Formula & Method & Remark & Result \\
\hline
WSi$_{2}$(001) (I4/mmm)/AlP(110) (F$\bar{4}$3m) & r2SCAN+rVV10 & this method failed a lab check: work of separation & work of separation per unit area 1.80 J/m^2 \\
AlGaAs$_{2}$(112) (P$\bar{4}$m2) [zincblende (110)]/Ba$_{2}$MgWO$_{6}$(110) (Fm$\bar{3}$m) interface & r2SCAN+rVV10 with HSE06 band edges & - & VBM of the film relative to the substrate 3.19 eV; CBM of the film relative to the substrate 0.654 eV \\
ScNiBi(110) (F$\bar{4}$3m)/Ga$_{2}$AsP(112) (P$\bar{4}$m2) [zincblende (110)] & r2SCAN+rVV10 & - & work of separation per unit area 1.36 J/m^2; smallest cross-interface atomic separation 2.33 Å; interfacial dipole shift -0.707 eV \\
interface of In$_{0.1875}$Al$_{0.75}$Ga$_{0.0625}$As with Ga$_{0.3125}$Al$_{0.6875}$As on a (001) GaAs substrate & HSE06+SOC & - & CBM of the second layer relative to the first layer 0.0777 eV; VBM of the first layer relative to the second layer 0.0359 eV; calculated band gap of the first layer 1.84 eV; calculated band gap of the second layer 1.95 eV \\
SrPd$_{5}$(10$\bar{1}$0) (P6/mmm)/BaTiO$_{3}$(110) (P4mm) & r2SCAN+rVV10 & - & smallest cross-interface atomic separation 2.15 Å; interfacial dipole shift -0.532 eV \\
TaBO$_{4}$(110) (I4$_{1}$/amd)/AgGaSe$_{2}$(110) (I$\bar{4}$2d) & r2SCAN+rVV10 & - & work of separation per unit area 0.579 J/m^2; smallest cross-interface atomic separation 1.88 Å; interfacial dipole shift 0.497 eV \\
WSe$_{2}$(0001) (P6$_{3}$/mmc) contacted by TaB$_{2}$(10$\bar{1}$1) (P6/mmm) & r2SCAN+rVV10 with HSE06 band edges & this method failed a lab check: a barrier's change between two metals on one substrate & Schottky barrier to the conduction band 0.465 eV; Schottky barrier to the valence band 0.951 eV \\
Li$_{3}$As(10$\bar{1}$1) (P6$_{3}$/mmc)/CaGeN$_{2}$(100) (I$\bar{4}$2d), lattice match 2 & r2SCAN+rVV10 & - & work of separation per unit area 1.59 J/m^2; smallest cross-interface atomic separation 1.88 Å; interfacial dipole shift -0.815 eV \\
R-3m NaHoS2(10-14) on Cmcm AgCuS(010) & r2SCAN+rVV10 & - & work of separation per unit area 0.488 J/m^2; smallest cross-interface atomic separation 2.81 Å; interfacial dipole shift 0.261 eV \\
YPt$_{3}$(100) (Pm$\bar{3}$m)/Cu(100) (Fm$\bar{3}$m) & r2SCAN+rVV10 & - & work of separation per unit area 3.99 J/m^2; smallest cross-interface atomic separation 2.53 Å; V$_{CPD}$ 0.767 eV \\
phosphorene on In2Se3-oct & r2SCAN+rVV10 with HSE06 band edges & unreliable, as it has next to no gap; this method failed a lab check: barrier for holes & VBM of the bottom layer relative to the top layer -1.18 eV \\
ZrO$_{2}$(100) (P4$_{2}$/nmc)/Ca$_{3}$VN$_{3}$(100) (Cmcm), lattice match 2 & r2SCAN+rVV10 & - & work of separation per unit area 1.25 J/m^2; smallest cross-interface atomic separation 2.10 Å; interfacial dipole shift 0.864 eV \\
I4/m Ba2CaWO6(110) on Pm-3m BaSnO3(100), fit 2 & r2SCAN+rVV10 with HSE06 band edges & - & VBM of the film relative to the substrate -0.156 eV; CBM of the film relative to the substrate 1.50 eV \\
I4/mmm NbGa3(112) on P21/c Bi2O3(010) & r2SCAN+rVV10 & - & smallest cross-interface atomic separation 1.81 Å; interfacial dipole shift 0.900 eV \\
ZrMo$_{2}$(100) (Fd$\bar{3}$m)/NbIr(100) (P4/mmm) & r2SCAN+rVV10 & - & work of separation per unit area 5.30 J/m^2; smallest cross-interface atomic separation 2.50 Å; V$_{CPD}$ -1.07 eV \\
AlN(11$\bar{2}$0) (P6$_{3}$mc)/PdF$_{4}$(100) (Fdd2) & r2SCAN+rVV10 & - & smallest cross-interface atomic separation 1.47 Å \\
LaYO$_{3}$(100) (Pnma)/Cs$_{2}$TeCl$_{6}$(110) (Fm$\bar{3}$m) interface & r2SCAN+rVV10 with HSE06 band edges & - & VBM of the film relative to the substrate 0.0117 eV; CBM of the film relative to the substrate 3.18 eV \\
R-3m CaCN2(11-20) on I4/m Ga2Te5(101) & r2SCAN+rVV10 & - & work of separation per unit area 0.512 J/m^2; smallest cross-interface atomic separation 1.95 Å; interfacial dipole shift -1.25 eV \\
a-Ta$_{2}$O$_{5}$ on top of 4H-SiC & r2SCAN with hybrid band edges & a learned potential made the glass & hole barrier height 2.08 eV \\
Ti$_{2}$AlC(0001) (P6$_{3}$/mmc)/Ti$_{5}$Al$_{2}$C$_{3}$(0001) (R$\bar{3}$m) & r2SCAN+rVV10 & - & work of separation per unit area 4.68 J/m^2; smallest cross-interface atomic separation 2.87 Å; V$_{CPD}$ 0.537 eV \\
AgAlTe$_{2}$(101) (I$\bar{4}$2d)/AlP(110) (F$\bar{4}$3m) interface & r2SCAN+rVV10 with HSE06 band edges & - & VBM of the film relative to the substrate 0.633 eV; CBM of the film relative to the substrate 0.330 eV \\
Nb$_{3}$Pt(100) (Pm$\bar{3}$n)/TlF$_{3}$(101) (Pnma) & r2SCAN+rVV10 & this method failed a lab check: work of separation & work of separation per unit area 4.76 J/m^2 \\
a-Ga$_{0.6}$Si$_{0.4}$O$_{1.03}$N$_{0.44}$ on top of GaN & r2SCAN with hybrid band edges & a learned potential made the glass; this method failed a lab check: barrier for electrons & electron barrier height 1.55 eV \\
CaZn$_{2}$As$_{2}$(0001) (P$\bar{3}$m1) contacted by Ti$_{5}$Te$_{4}$(110) (I4/m) & r2SCAN+rVV10 with HSE06 band edges & this method failed a lab check: a barrier's change between two metals on one substrate & Schottky barrier to the conduction band 0.874 eV; Schottky barrier to the valence band 0.340 eV \\
Re/Si(100) Schottky junction & r2SCAN & - & interface energy per unit area 1.12 J/m^2 \\
Xe(110) (Fm$\bar{3}$m)/GaSb(110) (F$\bar{4}$3m) & r2SCAN+rVV10 & - & work of separation per unit area 0.191 J/m^2; smallest cross-interface atomic separation 3.73 Å; interfacial dipole shift -0.368 eV \\
interface of InP$_{0.375}$As$_{0.625}$ with AlSb$_{0.75}$P$_{0.25}$ on a (001) InP substrate & HSE06+SOC & - & CBM of the second layer relative to the first layer 0.832 eV; VBM of the first layer relative to the second layer -0.251 eV; calculated band gap of the first layer 0.697 eV; calculated band gap of the second layer 1.28 eV \\
InAs(111)A (F$\bar{4}$3m) contacted by Zr(0001) (P6$_{3}$/mmc) & r2SCAN+rVV10 with HSE06 band edges & this method failed a lab check: a barrier's change between two metals on one substrate & Schottky barrier to the conduction band 0.0923 eV; Schottky barrier to the valence band 0.198 eV \\
IrO$_{2}$(100) (P4$_{2}$/mnm)/AlN(11$\bar{2}$0) (P6$_{3}$mc), lattice match 2 & r2SCAN+rVV10 & this method failed a lab check: work of separation & work of separation per unit area 2.45 J/m^2 \\
MnPd(001) (P4/mmm)/SrRuO$_{3}$(010) (Pnma) & r2SCAN+rVV10 & - & work of separation per unit area 4.04 J/m^2; smallest cross-interface atomic separation 1.85 Å; V$_{CPD}$ -0.259 eV \\
R-3m Ti8C5(0001) on Cmcm SrSn(001), fit 2 & r2SCAN+rVV10 & - & work of separation per unit area 2.00 J/m^2; smallest cross-interface atomic separation 2.20 Å; V$_{CPD}$ 1.81 eV \\
RbCl(100) (Fm$\bar{3}$m)/InSb(100) (F$\bar{4}$3m) & r2SCAN+rVV10 & - & work of separation per unit area 0.308 J/m^2; smallest cross-interface atomic separation 2.81 Å; interfacial dipole shift -1.08 eV \\